[PBEsol ΔSCF on r2SCAN+rVV10 geometries] bare m-ZrO2(-111) surface, F atom (bonded to 3 Zr of the surface) of reacted CF2 (split into CF (on O and Zr) and F (on Zr)), coverage 0.75 per nm² (remark: not checked against measurements; other products may be lower): F 1s BE shift (reference: F attached to C in CF2 vapor) = -6.51 eV